{"formula": "orthorhombic Mn2 N1 P1 Y1 (100)", "sg": "Cmcm, No. 63", "case": "film thickness 3.6 Å", "xc": "r2SCAN+rVV10", "E_surf [J m-2]": 1.74}
{"formula": "orthorhombic Cd2 Mg1 Se1 Te2", "sg": "Imm2, No. 44", "case": "substitutional In impurity at the Cd site (next to 2 Se and 2 Te), 1 out of 10", "xc": "r²SCAN", "ΔE_sub [eV]": 1.03}
{"formula": "MgVO2", "sg": "I41/amd", "case": "Ca substituting for Mg, 1 in 8", "xc": "HLE17", "total spin moment per cell [μB]": 0.007, "maximum atom-resolved spin moment [μB]": 2.699}
{"formula": "tetragonal Bi2 Ga1 In1 (110)", "sg": "I-42d, No. 122", "case": "film thickness 4.6 Å", "xc": "PBEsol", "ionisation energy [eV]": 4.42}
{"formula": "tetragonal Al1 Fe2 Mn1", "sg": "I4/mmm, No. 139", "case": "substitutional As impurity at the Al site, 1 out of 8", "xc": "PBEsol", "lattice constant a [Å]": 3.955, "cell length c [Å]": 5.619, "average bond length at the dopant site (8 nearest neighbors) [Å]": 2.384, "relative change in volume per atom [%]": 0.344}
{"formula": "orthorhombic As1 Sr1 (100)", "sg": "Immm, No. 71", "case": "film thickness 13.7 Å", "xc": "r2SCAN+D3(BJ)", "CBM depth below vacuum [eV]": 2.61}
{"formula": "Cs2AuH5", "sg": "I4mm", "case": "(100) surface, 12.4 Å film", "xc": "HSEsol", "theoretical band gap Eg [eV]": 2.36}
{"formula": "orthorhombic Hg1 S3 Se2 Zn4", "sg": "Imm2, No. 44", "case": "neutral antisite Se on the S sublattice (site 3 of 3), 30-atom supercell", "xc": "LDA", "theoretical largest spacing between adjacent energy levels near the Fermi level [eV]": 0.756, "theoretical highest occupied to lowest unoccupied eigenvalue gap [eV]": 0.756}
{"formula": "tetragonal Al5 Co1 Pd4 (101)", "sg": "P4/mmm, No. 123", "case": "film thickness 11.6 Å", "xc": "HSE12s", "magnetization M [Bohr magnetons per atom]": 0.15}
{"formula": "tetragonal Ir8 W1 (001)", "sg": "I4/mmm, No. 139", "case": "film thickness 3.8 Å", "xc": "vdW-DF3-opt1", "remark": "doubtful: it includes the strain energy of another functional's geometry", "E_surf [J m-2]": 3.45}
{"formula": "monoclinic Hf3 N6 Ta1 Ti2 (010)", "sg": "C2/m, No. 12", "case": "film thickness 4.7 Å", "xc": "HSE06", "theoretical band gap Eg [eV]": 0.00}
{"formula": "monoclinic Au1 K1 Mg1 Se2", "sg": "P2/c, No. 13", "xc": "HISS+SOC", "theoretical largest spacing between adjacent energy levels near the Fermi level [eV]": 3.248, "theoretical highest occupied to lowest unoccupied eigenvalue gap [eV]": 3.248}
{"formula": "rhombohedral Mo3 Sb2 V3 (10-10)", "sg": "R32, No. 155", "case": "film thickness 6.1 Å", "xc": "r2SCAN+SOC", "remark": "doubtful: it includes the strain energy of another functional's geometry", "E_surf [J m-2]": 2.15}
{"formula": "cubic C1 Mn4", "sg": "Pm-3m, No. 221", "case": "neutral Mn vacancy (14-fold site), 40-atom supercell", "xc": "PBEsol", "remark": "doubtful", "average DOS within approximately ±0.4 eV of the Fermi level [states/eV per atom]": 0.809, "spin polarization ratio near the Fermi energy [%]": 40.29}
{"formula": "tetragonal Cd2 Ge1 P4 Sn1 (100)", "sg": "I-4, No. 82", "case": "film thickness 14.5 Å", "xc": "PET-MAD-S 1.6 (machine-learned potential)", "E_surf [J m-2]": 0.80}
{"formula": "triclinic Au5 In4 Ni1", "sg": "P-1, No. 2", "case": "substitutional Ag impurity at the In site (next to 4 Au and 2 Ni), 1 out of 12", "xc": "SOGGA", "average DOS within approximately ±0.4 eV of the Fermi level [states/eV per atom]": 0.396}